Calculated properties

| Compound | Space group | Case | Method | Remark | Substitutional energy [eV] |
|---|---|---|---|---|---|
| RhMg2Sr | Cmcm | In-on-Mg substitution, 1-in-16 replacement | PET-OMat-S (machine-learned potential) | - | -0.43 |
| CuPt2Y | I4/mmm | Lu-on-Y substitution, 1-in-8 replacement | HSE06 hybrid DFT | - | -0.17 |
| stannite SnCdCu2Se4 | I-42m | Sc-on-Sn substitution, 1-in-4 replacement | OFR2 | doubtful: it includes the strain energy of another functional's geometry | -2.48 |
| Sr2TeI2 | P-3m1 | Cl-on-Te substitution, 1-in-7 replacement | rVV10 | doubtful | 0.13 |